a free-standing (101) film of 8 cation layers cut from polar orthorhombic (Pca21) HfO2, polar axis c, at -3% biaxial strain, bare, faces named by its polarization as cut | r2SCAN+rVV10 (remark: not checked against measurements; the film left that phase as it relaxed, and what it became depends on the search) | excess stress per surface in the direction of the 4.86 Å cell edge (positive values tensile) 0.75 N/m | excess stress per surface transverse to the 4.86 Å cell edge (positive values tensile) 19.80 N/m | magnitude of the excess shear stress per face along the 4.86 Å cell edge 0.02 N/m